[hybrid DFT (HSE06)] RuRh2Pt [I-4m2], +1.5% uniaxial strain along [001] (remark: without LO-TO splitting): top zone-centre optical mode = 216 cm^-1
[PET-OMat-S (machine-learned potential)] SrPtCuZn [R3m, rhombohedral], +1.6% uniaxial strain along [1-100] (remark: without LO-TO splitting): top zone-centre optical mode = 211 cm^-1
[HSE03] Ta3Mo [Immm], on the lattice of Zr3Mo (remark: without LO-TO splitting): top zone-centre optical mode = 162 cm^-1
[HISS+SOC] RbAu2PS4 [I222, orthorhombic] (remark: without LO-TO splitting): top zone-centre optical mode = 570 cm^-1